1. MgO(100) slab with 8.5 HCl per nm² adsorbed on its originally bare surface, removal of one surface atom as H2O(g), cell area 1.41 nm²: rev-vdW-DF2//r2SCAN+rVV10 (remark: not checked against measurements; a rebuilt layer, which a real surface needn't reach; an upper bound) E_removal (easiest site found, any ligands from the surface) 2.02 eV